First-principles data

ScPtGa (space group Pnma), r2SCAN structure, axes b < a < c
functional: r2SCAN+SOC + Boltzmann transport with a constant mean free path
remark: the same calculation in r2SCAN missed its lab check; so anisotropic that a polycrystal's value can lie far from the mean
apparent carrier concentration from the magnitude of the mean Hall coefficient at 295 K: 7.31 ×10²² cm⁻³
Hall mobility per nanometre of carrier mean free path (T = 295 K): 0.581 cm2/V·s

adsorbed silver cluster of 4 atoms on graphene, most favorable adsorption geometry found, cluster unreacted with the surface
functional: PBEsol
remark: the same calculation in r2SCAN+rVV10 missed its lab check; a cluster changed between flat and heaped in this method; the flat form may be barely stable, or a saddle
E_b/n relative to isolated adatoms (positive = attractive): 1.35 eV
energy to remove one atom from the cluster as an isolated adatom: 1.96 eV
E_form per atom (vs. bulk metal): 1.63 eV
binding energy per atom relative to free atoms (positive = bound): 1.46 eV
binding energy relative to separate adsorbed clusters of 2 and 2 atoms (positive if bound): 1.20 eV